Calculated properties

Sc6ZnGa5 (#65); r2SCAN; electric field gradient (EFG) V_zz at zinc nuclei -0.08 ×10²¹ V/m²; quadrupole asymmetry parameter for zinc 0.74; magnitude of e²qQ/h at the Zn site 0.246 MHz; highest-frequency Zn NQR line 0.068 MHz
Y5PdZn4 (#123); r2SCAN; CIE 1976 lightness 74; CIELAB a* (+ red, − green) 0.00; CIE b* 2; chroma C* 2
YPSe3S (#2); r2SCAN+rVV10; B/G 2.08; longitudinal sound velocity 2.90 km s⁻¹; shear sound velocity 1.57 km s⁻¹; average sound speed v_avg 1.75 km s⁻¹; T_Debye 176 K; minimum lattice contribution to the thermal conductivity 0.38 W/m·K
LiTl2LuBr6 (#14); r2SCAN+rVV10; ⟨V_Bader⟩(Li) 3.9 Å3; ⟨V_Bader⟩(Tl) 31.3 Å3; ⟨V_Bader⟩(Lu) 13.9 Å3; ⟨V_Bader⟩(Br) 36.3 Å3
Ti3Zn (#59); r2SCAN; magnetization M 0.00 μ_B/atom
Li2TiOsO6 (R3); HSE06; calculated minimum direct energy gap 1.05 eV
FePoBr6 (P-1); r2SCAN+U+rVV10; m_e* 1.10 m_e
NiTe6O13 (#148); r2SCAN+U; electric field gradient (EFG) V_zz at nickel nuclei 0.95 ×10²¹ V/m²; quadrupole asymmetry parameter for nickel 0.00; magnitude of e²qQ/h at the Ni site 3.71 MHz; highest-frequency Ni NQR line 1.85 MHz